Computed values

MACE-MPA-0 (machine-learned potential) gives BaIrPdO6 [P312] a lowest optical phonon frequency at Γ (imaginary shown as negative) of 82.08 cm^-1. SevenNet-0 (machine-learned potential) gives In<sub>2</sub>Mg<sub>2</sub>Ca<sub>3</sub> [Immm] a lowest optical phonon frequency at Γ (imaginary shown as negative) of 40.33 cm^-1. vdW-DF2 gives La<sub>2</sub>SeF<sub>2</sub>Cl<sub>2</sub> [R-3m] a lowest optical phonon frequency at Γ (imaginary shown as negative) of 51.99 cm^-1. PET-OMat-S (machine-learned potential) gives SnAuNi<sub>2</sub> [I4/mmm] a lowest optical phonon frequency at Γ (imaginary shown as negative) of 27.87 cm^-1. SevenNet-l3i5 (machine-learned potential) predicts that Ga<sub>4</sub>CuPt [P4/mmm] has a lowest optical phonon frequency at Γ (imaginary shown as negative) of 47.40 cm^-1. GGA-PBEsol predicts that Ga<sub>2</sub>RuCa [Pnma] has a lowest optical phonon frequency at Γ (imaginary shown as negative) of 79.58 cm^-1. rVV10 predicts that MnSnS4 [P2/m] has a lowest optical phonon frequency at Γ (imaginary shown as negative) of 94.51 cm^-1. PET-OMAD-S (machine-learned potential) predicts that Zr<sub>3</sub>Sn<sub>2</sub>Se<sub>8</sub> [C2/m] has a lowest optical phonon frequency at Γ (imaginary shown as negative) of 42.05 cm^-1. PET-OMAD-S (machine-learned potential) predicts that Zn<sub>3</sub>Mg<sub>2</sub>S<sub>3</sub>Te<sub>2</sub> [R3m] has a lowest optical phonon frequency at Γ (imaginary shown as negative) of 16.73 cm^-1. GGA-PBEsol predicts that NiV [P4/nmm] has a lowest optical phonon frequency at Γ (imaginary shown as negative) of 200.1 cm^-1. SevenNet-l3i5 (machine-learned potential) predicts that PdCo<sub>5</sub> [P4/mmm] has a lowest optical phonon frequency at Γ (imaginary shown as negative) of 92.09 cm^-1. PET-OMat-S (machine-learned potential) predicts that SnAu<sub>2</sub>Sr<sub>3</sub> [P4/mmm] has a lowest optical phonon frequency at Γ (imaginary shown as negative) of 39.55 cm^-1. GGA-PBEsol predicts that Pt<sub>2</sub>BaAs [I-42d] has a lowest optical phonon frequency at Γ (imaginary shown as negative) of 12.43 cm^-1. GGA-PBEsol predicts that Al<sub>2</sub>Cu<sub>3</sub>NiHf<sub>2</sub> [P3m1] has a lowest optical phonon frequency at Γ (imaginary shown as negative) of 102.7 cm^-1. PET-MAD-S 1.6 (machine-learned potential) predicts that Sc<sub>2</sub>SiTe [R-3m] has a lowest optical phonon frequency at Γ (imaginary shown as negative) of 132.9 cm^-1. GGA-PBEsol predicts that Sc<sub>2</sub>Y<sub>2</sub>Ge<sub>2</sub>N [I4/mmm] has a lowest optical phonon frequency at Γ (imaginary shown as negative) of 105.8 cm^-1.